Mn(NH2)2 in I-42d, no. 122 was studied in hybrid DFT (HSE06), where its computed minimum vertical gap between the valence and conduction bands equals 3.52 eV.